GGA-PBEsol predicts that the band of the torsion of SiH bonded to Ge (mixed with the bend of H bonded to two Si; one mode per cell) at the reacting site after the step SiH2Cl* → SiH* + HCl(g) (at two bonded surface atoms (Ge-SiH2Cl and Ge-H)) on otherwise hydrogen-terminated Si(110) surface (1.3 nm² per periodic cell) (remark: not checked against measurements; the product may have lower forms) has an infrared intensity (per cell, field normal to the surface) of 1.4 km/mol. GGA-PBEsol gives the band of the rock of CH3 bonded to N (the 3rd highest in wavenumber of 3 such; 2 modes per cell) at the reacting site after the step O-H* + Mo(NtBu)2(NMe2)2 → O-Mo(NtBu)2(NMe2)* + HNMe2 on hydroxylated α-cristobalite SiO2(101) (single silanols, 4.9 OH/nm²) (1.6 nm² per periodic cell) (remark: not checked against measurements; the product may have lower forms) an infrared intensity (per cell, field normal to the surface) of 0.9 km/mol.